DFT results

| Crystal | Symmetry | System | Theory | Remark | Result |
|---|---|---|---|---|---|
| monoclinic HfO2 | - | nearest-neighbor S_O–W_Hf pair, most stable geometry for each charge state | DFT-HSE06 | the supercell may bias an open shell's anisotropy; not checked against measurements | change in defect formation energy at -1.5% volumetric strain under hydrostatic deformation, charge state 0 17 meV; change in defect formation energy at +1.5% volumetric strain under hydrostatic deformation, charge state 0 -42 meV; E_form(ε_biax = -2%) − E_form(ε_biax = 0), (001) plane, q = 0 497 meV; E_form(ε_biax = +2%) − E_form(ε_biax = 0), (001) plane, q = 0 -456 meV; change in defect formation energy at -1% strain under uniaxial stress along [100], charge state 0 11 meV; change in defect formation energy at +1% strain under uniaxial stress along [100], charge state 0 -19 meV |
| alpha-quartz SiO2 | - | nearest-neighbor F_O–Sn_Si pair, most stable geometry for each charge state | DFT-HSE06 | not checked against measurements | ΔE_form at ε_vol = -1.5% (hydrostatic), q = +1, E_F at VBM 21 meV; ΔE_form at ε_vol = +1.5% (hydrostatic), q = +1, E_F at VBM -13 meV; E_form(ε_biax = -2%) − E_form(ε_biax = 0), (001) plane, q = +1, E_F = E_V 50 meV; E_form(ε_biax = +2%) − E_form(ε_biax = 0), (001) plane, q = +1, E_F = E_V -14 meV; change in defect formation energy at -1% strain under uniaxial stress along [100] for charge state +1, most favorable orientation, Fermi level at the VBM -48 meV; change in defect formation energy at +1% strain under uniaxial stress along [100] for charge state +1, most favorable orientation, Fermi level at the VBM -41 meV |
| rhombohedral LaAlO3 | R-3c | Si on Al's site next to a vacancy of O, in its lowest form at each charge | DFT-HSE06 | rough, as the host's stress is far from linear; the pair may not be bound; the supercell may bias an open shell's anisotropy; not checked against measurements | ΔE_form at ε_vol = -1.5% (hydrostatic), q = +2, E_F at VBM -63 meV; ΔE_form at ε_vol = +1.5% (hydrostatic), q = +2, E_F at VBM 52 meV; E_form(ε_biax = +2%) − E_form(ε_biax = 0), (001) plane, q = +2, E_F = E_V 279 meV; change in defect formation energy at -1% strain under uniaxial stress along [100] for charge state +2, most favorable orientation, Fermi level at the VBM 132 meV; change in defect formation energy at +1% strain under uniaxial stress along [100] for charge state +2, most favorable orientation, Fermi level at the VBM 83 meV |
| α-Al2O3 | R-3c | Cl on O's site next to Ge on Al's site, in its lowest form at each charge | DFT-HSE06 | not checked against measurements | change in defect formation energy at -1.5% volumetric strain under hydrostatic deformation, charge state 0 534 meV; change in defect formation energy at +1.5% volumetric strain under hydrostatic deformation, charge state 0 -525 meV; E_form(ε_biax = -2%) − E_form(ε_biax = 0), (001) plane, q = 0 1289 meV; E_form(ε_biax = +2%) − E_form(ε_biax = 0), (001) plane, q = 0 -1253 meV; E_form(ε = -1%) − E_form(ε = 0), uniaxial σ ∥ [100], q = 0, lowest-energy orientation 189 meV; E_form(ε = +1%) − E_form(ε = 0), uniaxial σ ∥ [100], q = 0, lowest-energy orientation -250 meV |
| cubic BAs | F-43m | Be on B's site next to a vacancy of B, in its lowest form at each charge | DFT-HSE06 | the spin is unsure; the pair may not be bound; not checked against measurements | ΔE_form at ε_vol = -1.5% (hydrostatic), q = -2, E_F at VBM 17 meV; ΔE_form at ε_vol = +1.5% (hydrostatic), q = -2, E_F at VBM -28 meV; change in defect formation energy at -2% biaxial strain in the (001) plane, most favorable orientation, charge state -2, Fermi level at the VBM -488 meV; change in defect formation energy at +2% biaxial strain in the (001) plane, most favorable orientation, charge state -2, Fermi level at the VBM -648 meV; change in defect formation energy at -1% strain under uniaxial stress along [110] for charge state -2, most favorable orientation, Fermi level at the VBM -339 meV; change in defect formation energy at +1% strain under uniaxial stress along [110] for charge state -2, most favorable orientation, Fermi level at the VBM -188 meV |
| monoclinic ZrO2 | P21/c, no. 14 | nearest-neighbor Ge_Zr–Nb_Zr pair, most stable geometry for each charge state | DFT-HSE06 | the supercell may bias an open shell's anisotropy; not checked against measurements | ΔE_form at ε_vol = -1.5% (hydrostatic), q = -2, E_F at VBM 146 meV; ΔE_form at ε_vol = +1.5% (hydrostatic), q = -2, E_F at VBM -112 meV; E_form(ε_biax = -2%) − E_form(ε_biax = 0), (001) plane, q = -2, E_F = E_V 329 meV; E_form(ε_biax = +2%) − E_form(ε_biax = 0), (001) plane, q = -2, E_F = E_V -321 meV; change in defect formation energy at -1% strain under uniaxial stress along [100], charge state -2, Fermi level at the VBM 126 meV; change in defect formation energy at +1% strain under uniaxial stress along [100], charge state -2, Fermi level at the VBM -126 meV |
| wurtzite GaN | P63mc, no. 186 | nearest-neighbor Ge_Ga–N_i pair, most stable geometry for each charge state | DFT-HSE06 | not checked against measurements | change in defect formation energy at -1.5% volumetric strain under hydrostatic deformation, charge state 0 207 meV; change in defect formation energy at +1.5% volumetric strain under hydrostatic deformation, charge state 0 -200 meV; E_form(ε_biax = +2%) − E_form(ε_biax = 0), (001) plane, q = 0 -468 meV; E_form(ε = -1%) − E_form(ε = 0), uniaxial σ ∥ [100], q = 0, lowest-energy orientation 4 meV; E_form(ε = +1%) − E_form(ε = 0), uniaxial σ ∥ [100], q = 0, lowest-energy orientation -115 meV |
| zincblende GaP | - | point defect Rh_Ga, most stable geometry for each charge state | DFT-HSE06 | not checked against measurements | ΔE_form at ε_vol = -1.5% (hydrostatic), q = +1, E_F at VBM -31 meV; ΔE_form at ε_vol = +1.5% (hydrostatic), q = +1, E_F at VBM 30 meV; change in defect formation energy at -2% biaxial strain in the (001) plane, most favorable orientation, charge state +1, Fermi level at the VBM -89 meV; change in defect formation energy at +2% biaxial strain in the (001) plane, most favorable orientation, charge state +1, Fermi level at the VBM 105 meV; change in defect formation energy at -1% strain under uniaxial stress along [110] for charge state +1, most favorable orientation, Fermi level at the VBM 29 meV; change in defect formation energy at +1% strain under uniaxial stress along [110] for charge state +1, most favorable orientation, Fermi level at the VBM -9 meV |
| 4H-SiC | - | nearest-neighbor P_Si–S_C pair, most stable geometry for each charge state | DFT-HSE06 | the pair may not be bound; not checked against measurements | ΔE_form at ε_vol = -1.5% (hydrostatic), q = +2, E_F at VBM 192 meV; ΔE_form at ε_vol = +1.5% (hydrostatic), q = +2, E_F at VBM -189 meV; E_form(ε_biax = -2%) − E_form(ε_biax = 0), (001) plane, q = +2, E_F = E_V 662 meV; E_form(ε_biax = +2%) − E_form(ε_biax = 0), (001) plane, q = +2, E_F = E_V -328 meV; change in defect formation energy at -1% strain under uniaxial stress along [100] for charge state +2, most favorable orientation, Fermi level at the VBM 203 meV; change in defect formation energy at +1% strain under uniaxial stress along [100] for charge state +2, most favorable orientation, Fermi level at the VBM -48 meV |
| c-BN | - | nearest-neighbor Si_B–V_N pair, most stable geometry for each charge state | DFT-HSE06 | not checked against measurements | ΔE_form at ε_vol = -1.5% (hydrostatic), q = +1, E_F at VBM 139 meV; ΔE_form at ε_vol = +1.5% (hydrostatic), q = +1, E_F at VBM -142 meV; change in defect formation energy at -2% biaxial strain in the (001) plane, most favorable orientation, charge state +1, Fermi level at the VBM 213 meV; change in defect formation energy at +2% biaxial strain in the (001) plane, most favorable orientation, charge state +1, Fermi level at the VBM -252 meV; change in defect formation energy at -1% strain under uniaxial stress along [110] for charge state +1, most favorable orientation, Fermi level at the VBM 30 meV; change in defect formation energy at +1% strain under uniaxial stress along [110] for charge state +1, most favorable orientation, Fermi level at the VBM -137 meV |
| β-Si3N4 | - | nearest-neighbor Hf_Si–Hf_Si pair, most stable geometry for each charge state | DFT-HSE06 | not checked against measurements | ΔE_form at ε_vol = -1.5% (hydrostatic), q = -2, E_F at VBM 579 meV; E_form(ε_biax = -2%) − E_form(ε_biax = 0), (001) plane, q = -2, E_F = E_V 867 meV; change in defect formation energy at -1% strain under uniaxial stress along [100] for charge state -2, most favorable orientation, Fermi level at the VBM 32 meV; change in defect formation energy at +1% strain under uniaxial stress along [100] for charge state -2, most favorable orientation, Fermi level at the VBM -189 meV |
| bixbyite In2O3 | - | nearest-neighbor Ga_In–Mo_In pair, most stable geometry for each charge state | DFT-HSE06 | the supercell may bias an open shell's anisotropy; not checked against measurements | ΔE_form at ε_vol = -1.5% (hydrostatic), q = +2, E_F at VBM -168 meV; ΔE_form at ε_vol = +1.5% (hydrostatic), q = +2, E_F at VBM 159 meV; change in defect formation energy at -2% biaxial strain in the (001) plane, most favorable orientation, charge state +2, Fermi level at the VBM -212 meV; change in defect formation energy at +2% biaxial strain in the (001) plane, most favorable orientation, charge state +2, Fermi level at the VBM 225 meV; change in defect formation energy at -1% strain under uniaxial stress along [110] for charge state +2, most favorable orientation, Fermi level at the VBM -48 meV; change in defect formation energy at +1% strain under uniaxial stress along [110] for charge state +2, most favorable orientation, Fermi level at the VBM 20 meV |
| diamond cubic Si | Fd-3m | Bi on Si's site next to interstitial N, in its lowest form at each charge | DFT-HSE06 | - | ΔE_form at ε_vol = -1.5% (hydrostatic), q = +1, E_F at VBM 204 meV; ΔE_form at ε_vol = +1.5% (hydrostatic), q = +1, E_F at VBM -199 meV; change in defect formation energy at -2% biaxial strain in the (001) plane, most favorable orientation, charge state +1, Fermi level at the VBM 102 meV; change in defect formation energy at +2% biaxial strain in the (001) plane, most favorable orientation, charge state +1, Fermi level at the VBM -316 meV; change in defect formation energy at -1% strain under uniaxial stress along [110] for charge state +1, most favorable orientation, Fermi level at the VBM 34 meV; change in defect formation energy at +1% strain under uniaxial stress along [110] for charge state +1, most favorable orientation, Fermi level at the VBM -94 meV |
| zinc-blende GaAs | F-43m | Be on Ga's site next to a vacancy of As, in its lowest form at each charge | DFT-HSE06 | - | ΔE_form at ε_vol = -1.5% (hydrostatic), q = +2, E_F at VBM 70 meV; ΔE_form at ε_vol = +1.5% (hydrostatic), q = +2, E_F at VBM -76 meV; change in defect formation energy at -2% biaxial strain in the (001) plane, most favorable orientation, charge state +2, Fermi level at the VBM 228 meV; change in defect formation energy at +2% biaxial strain in the (001) plane, most favorable orientation, charge state +2, Fermi level at the VBM 125 meV; change in defect formation energy at -1% strain under uniaxial stress along [110] for charge state +2, most favorable orientation, Fermi level at the VBM 136 meV; change in defect formation energy at +1% strain under uniaxial stress along [110] for charge state +2, most favorable orientation, Fermi level at the VBM 30 meV |
| wurtzite AlN | - | nearest-neighbor Ca_Al–Si_Al pair, most stable geometry for each charge state | DFT-HSE06 | not checked against measurements | change in defect formation energy at -1.5% volumetric strain under hydrostatic deformation, charge state 0 173 meV; change in defect formation energy at +1.5% volumetric strain under hydrostatic deformation, charge state 0 -169 meV; E_form(ε_biax = -2%) − E_form(ε_biax = 0), (001) plane, q = 0 425 meV; E_form(ε_biax = +2%) − E_form(ε_biax = 0), (001) plane, q = 0 -451 meV; E_form(ε = -1%) − E_form(ε = 0), uniaxial σ ∥ [100], q = 0, lowest-energy orientation 64 meV; E_form(ε = +1%) − E_form(ε = 0), uniaxial σ ∥ [100], q = 0, lowest-energy orientation -103 meV |
| A-La2O3 | - | nearest-neighbor Y_La–Zr_La pair, most stable geometry for each charge state | DFT-HSE06 | not checked against measurements | ΔE_form at ε_vol = -1.5% (hydrostatic), q = +1, E_F at VBM -103 meV; ΔE_form at ε_vol = +1.5% (hydrostatic), q = +1, E_F at VBM 80 meV; E_form(ε_biax = -2%) − E_form(ε_biax = 0), (001) plane, q = +1, E_F = E_V -416 meV; E_form(ε_biax = +2%) − E_form(ε_biax = 0), (001) plane, q = +1, E_F = E_V 363 meV; change in defect formation energy at -1% strain under uniaxial stress along [100] for charge state +1, most favorable orientation, Fermi level at the VBM -12 meV; change in defect formation energy at +1% strain under uniaxial stress along [100] for charge state +1, most favorable orientation, Fermi level at the VBM 32 meV |
| B4 ZnO | - | point defect Ta_Zn, most stable geometry for each charge state | DFT-HSE06 | not checked against measurements | ΔE_form at ε_vol = -1.5% (hydrostatic), q = +3, E_F at VBM 256 meV; ΔE_form at ε_vol = +1.5% (hydrostatic), q = +3, E_F at VBM -255 meV; E_form(ε_biax = -2%) − E_form(ε_biax = 0), (001) plane, q = +3, E_F = E_V 532 meV; E_form(ε_biax = +2%) − E_form(ε_biax = 0), (001) plane, q = +3, E_F = E_V -565 meV; change in defect formation energy at -1% strain under uniaxial stress along [100], charge state +3, Fermi level at the VBM 127 meV; change in defect formation energy at +1% strain under uniaxial stress along [100], charge state +3, Fermi level at the VBM -30 meV |
| HfZrO4 | Pc, no. 7 | nearest-neighbor Ga_Hf–Ta_Hf pair, ordered alloy, ground-state structure in each charge state | DFT-HSE06 | not checked against measurements | ΔE_form at ε_vol = -1.5% (hydrostatic), q = -2, E_F at VBM 87 meV; ΔE_form at ε_vol = +1.5% (hydrostatic), q = -2, E_F at VBM -100 meV; E_form(ε_biax = -2%) − E_form(ε_biax = 0), (001) plane, q = -2, E_F = E_V 303 meV; E_form(ε_biax = +2%) − E_form(ε_biax = 0), (001) plane, q = -2, E_F = E_V -428 meV; change in defect formation energy at -1% strain under uniaxial stress along [100], charge state -2, Fermi level at the VBM 85 meV; change in defect formation energy at +1% strain under uniaxial stress along [100], charge state -2, Fermi level at the VBM -99 meV |